{"formula": "YBiO2Te", "sg": "I4mm", "case": "ε_[100] = +2.4%, uniaxial", "xc": "HSE06@PBE", "computed band gap [eV]": 1.3}
{"formula": "AlGa3In2P6", "sg": "Cm", "xc": "GFN1-xTB (tight binding)", "G_VRH [GPa]": 35.11, "modulus of elasticity (Hill average) [GPa]": 90.56, "Poisson's ratio (Voigt–Reuss–Hill average)": 0.290, "empirical-model Hv [GPa]": 5.302, "polycrystalline longitudinal sound velocity [km s⁻¹]": 5.527, "transverse sound velocity vt of the polycrystalline aggregate [km s⁻¹]": 3.007}